DFT results

With DFT-PBEsol, we obtain for arsenopyrite-type FeSbS an average distance between Sb and its 4 nearest neighbours of 2.555 angstrom.
Calculations on InGa3PBi2Sb in Cm with DFT-PBE yield an average distance between Sb and its 4 nearest neighbours of 2.744 angstrom and an average distance between Bi and its 4 nearest neighbours of 2.795 angstrom.
With DFT-PBE, we obtain for GaAlSbAs in Cm an average distance between Sb and its 4 nearest neighbours of 2.664 angstrom and an average distance between As and its 4 nearest neighbours of 2.518 angstrom.
Calculations on InGaAlSbAs2 in C2 with DFT-PBEsol yield an average distance between Sb and its 4 nearest neighbours of 2.672 angstrom and an average distance between As and its 4 nearest neighbours of 2.539 angstrom.
Calculations on Al6As3SbP2 in Cm with DFT-PBEsol yield an average distance between Sb and its 4 nearest neighbours of 2.626 angstrom and an average distance between P and its 4 nearest neighbours of 2.386 angstrom.
Calculations on In2GaAl3Sb2As4 in Cm with DFT-r2SCAN yield an average distance between Sb and its 4 nearest neighbours of 2.689 angstrom and an average distance between As and its 4 nearest neighbours of 2.541 angstrom.
Calculations on Sb2Y3Al3N8 in Pm with DFT-PBE yield an average distance between Sb and its 4 nearest neighbours of 2.324 angstrom.
Calculations on In2GaAlSb3As in Cm with DFT-PBEsol yield an average distance between Sb and its 4 nearest neighbours of 2.723 angstrom and an average distance between As and its 4 nearest neighbours of 2.597 angstrom.
With DFT-r2SCAN, we obtain for GaAl5Sb2As4 in Pmm2 an average distance between Sb and its 4 nearest neighbours of 2.640 angstrom.
Calculations on In3Ga3Sb2As4 in Cm with DFT-PBEsol yield an average distance between Sb and its 4 nearest neighbours of 2.716 angstrom and an average distance between As and its 4 nearest neighbours of 2.562 angstrom.
With DFT-PBEsol, we obtain for K2Mg2SbAs in Imma an average distance between Sb and its 4 nearest neighbours of 2.908 angstrom.
With DFT-PBE, we obtain for Ni4P2SbAsS4 in P1 an average distance between Sb and its 4 nearest neighbours of 2.486 angstrom.